Calculated properties

| Formula | Theory | Result |
|---|---|---|
| H\|Si3\|Br at −2% strain with 19.5×10¹² electrons per cm² | r2SCAN | band gap change due to the Stark effect -59 meV |
| H\|Si4\|CH3 at +1% strain with 24.5×10¹² holes per cm² | Quantum ESPRESSO (PBE, charged gate) | band gap change due to the Stark effect -46 meV |
| Br–Ge1Si1–H film strained by +0.5% at an areal electron concentration of 1.5×10¹³ cm⁻² | Quantum ESPRESSO (PBE, charged gate) | band gap change due to the Stark effect 46 meV |
| H\|Si1Ge1\|CH3 at +1% strain with 5×10¹² holes per cm² | VASP (PBE, rigid bands) | band gap change due to the Stark effect -44 meV |
| Br\|Si3\|H at +3% strain with 17×10¹² holes per cm² | Quantum ESPRESSO (PBE, charged gate) | band gap change due to the Stark effect 38 meV; gate-stack CET 1.38 nm |
| F\|Si3\|CN at +2% strain with 20×10¹² holes per cm² | r2SCAN | band gap change due to the Stark effect 7 meV; VG -3.80 V; gate-stack CET 1.79 nm |
| Cl\|Ge4Si2\|Br at −3% strain with 12×10¹² electrons per cm² | Our DFT code (LDA, rigid bands) | band gap change due to the Stark effect 175 meV; gate-stack CET 1.63 nm |
| H/Ge2/F under 2.5% compressive strain at a hole concentration of 6×10¹² cm⁻² | Our DFT code (LDA, rigid bands) | band gap change due to the Stark effect -36 meV |
| Si3Ge2 slab terminated by F on the first face and H on the opposite face, with 6×10¹² electrons/cm² | Our DFT code (LDA, rigid bands) | band gap change due to the Stark effect -149 meV |
| F\|Si2Ge1\|H at +2.6% strain with 15×10¹² electrons per cm² | Our DFT code (LDA, rigid bands) | band gap change due to the Stark effect -32 meV |
| H\|Si6\|H at −2.8% strain with 8×10¹² holes per cm² | Our DFT code (LDA, charged gate) | band gap change due to the Stark effect -69 meV |
| H\|Si2Ge2Si2\|CH3 with 16.5×10¹² holes per cm² | VASP (PBE, rigid bands) | band gap change due to the Stark effect -87 meV |